Task: estimate the r²SCAN+rVV10 result for fcc Au (110) on trigonal BaZnO2 (01-12), lattice match 2.
Answer: shortest distance across the interface 2.04 angstrom and potential step due to the interface dipole 0.707 eV

Task: estimate the r²SCAN+rVV10 result for P63/mmc Sr(0001) on Fm-3m Ar(111).
Answer: shortest distance across the interface 4.39 angstrom and potential step due to the interface dipole 0.481 eV

Q: What does r²SCAN+rVV10 give for tetragonal TaO2 (101) on cubic Si (111)?
A: The shortest distance across the interface is 1.71 angstrom and the potential step due to the interface dipole is -1.57 eV.

Task: estimate the r²SCAN+rVV10 result for hexagonal TaS2 (0001) on orthorhombic Ca2Ge (100).
Answer: shortest distance across the interface 2.60 angstrom and potential step due to the interface dipole 3.55 eV

Task: estimate the r²SCAN+rVV10 result for Im-3m Fe(110) on F-43m CdS(110).
Answer: shortest distance across the interface 2.32 angstrom and potential step due to the interface dipole 0.404 eV

Q: What does r²SCAN+rVV10 give for fergusonite NdNbO4 (22-1) on cubic Si (111)?
A: The shortest distance across the interface is 1.70 angstrom.

Q: What does r²SCAN+rVV10 give for bcc Mo (100) on hexagonal BaNiO3 (10-10)?
A: The shortest distance across the interface is 1.76 angstrom and the potential step due to the interface dipole is 1.47 eV.

Task: estimate the r²SCAN+rVV10 result for trigonal AlPO4 (0001) on trigonal GaPO4 (0001).
Answer: shortest distance across the interface 1.74 angstrom and potential step due to the interface dipole 0.254 eV

Q: What does r²SCAN+rVV10 give for monoclinic CuAl (11-2) on rhombohedral KYS2 (10-14)?
A: The shortest distance across the interface is 2.28 angstrom and the potential step due to the interface dipole is 1.36 eV.

Q: What does r²SCAN+rVV10 give for cubic TiW (111) [bcc (111)] on tetragonal LaCuOSe (100)?
A: The shortest distance across the interface is 1.90 angstrom and the potential step due to the interface dipole is 0.334 eV.

Q: What does r²SCAN+rVV10 give for Im-3m Nb(100) on Pcca BiGaO3(001)?
A: The shortest distance across the interface is 1.99 angstrom and the potential step due to the interface dipole is -1.04 eV.

Q: What does r²SCAN+rVV10 give for fcc Au (111) on wurtz-stannite Cu2HgSiSe4 (010)?
A: The shortest distance across the interface is 2.59 angstrom and the potential step due to the interface dipole is 0.543 eV.

Task: estimate the r²SCAN+rVV10 result for hexagonal PtSn (10-10) on cubic Li2AgSb (110).
Answer: shortest distance across the interface 2.63 angstrom and potential step due to the interface dipole 1.11 eV

Task: estimate the r²SCAN+rVV10 result for Fm-3m Pd(111) on P-3m1 Ba5Ta4O15(0001).
Answer: shortest distance across the interface 2.42 angstrom and potential step due to the interface dipole 2.99 eV

Task: estimate the r²SCAN+rVV10 result for rhombohedral PdCoO2 (0001) on α-SnWO4 (010).
Answer: shortest distance across the interface 2.10 angstrom and potential step due to the interface dipole 3.80 eV

Task: estimate the r²SCAN+rVV10 result for cubic Ca (100) on tetragonal LaCuOS (102).
Answer: shortest distance across the interface 2.20 angstrom and potential step due to the interface dipole 0.505 eV

Task: estimate the r²SCAN+rVV10 result for fcc Rh (100) on rock-salt KH (100).
Answer: shortest distance across the interface 1.66 angstrom and potential step due to the interface dipole 4.91 eV

Task: estimate the r²SCAN+rVV10 result for tetragonal TiAl3 (001) on monoclinic Sc2Si2O7 (110).
Answer: shortest distance across the interface 2.00 angstrom and potential step due to the interface dipole 0.830 eV

Task: estimate the r²SCAN+rVV10 result for hexagonal CrSb (10-10) on orthorhombic V2MoO8 (010).
Answer: shortest distance across the interface 2.00 angstrom and potential step due to the interface dipole -0.957 eV

Task: estimate the r²SCAN+rVV10 result for tetragonal BaTe3 (001) on cubic GaAs (100).
Answer: shortest distance across the interface 2.59 angstrom